Crystal	Case	Method	Remark	Position of the vertical -1 → 0 level above the top of the valence band of In<sub>0.5</sub>Ga<sub>0.5</sub>As [eV]	E<sub>relax</sub> after vertical transition (-1 → 0) [eV]	Offset ΔQ of the potential energy minima in the configuration coordinate diagram, 0/-1 [amu^½ Å]
an O vacancy near the interface of Al2O3 on cation-terminated In0.5Ga0.5As(001)	0.8 Å into the amorphous Al2O3 from interface 2, the lower cation-terminated (001) face of In0.5Ga0.5As against Al2O3, at a site bonded to 1 Al + 1 Ga + 1 In	hybrid DFT (HSE06)	one site in one model; one charge is only metastable; includes a wider rearrangement of the stack; this method missed its lab check; includes rebonding	0.16	0.83	10.6